DFT results

BaCaNb2B8 in Immm, #71
functional: PBEsol
V/N: 11 Å³ per atom

YCo4Ga in F-43m, #216
functional: HSE06
K0: 90 GPa